tetragonal Ti6IrCu [I4/mmm] by DFT (LDA) (remark: doubtful: it includes the strain energy of another functional's geometry) -> formation energy -0.3 eV/atom
tetragonal BaCo2Ge2 [I4/mmm] by DFT-PBEsol -> formation energy -0.4 eV/atom
tetragonal TiTa4Cr5 [P4/mmm] by PET-OMat-S (machine-learned potential) -> formation energy 0.0 eV/atom
rhombohedral Sc4AgZn2In [R-3m] by SOGGA -> formation energy -0.4 eV/atom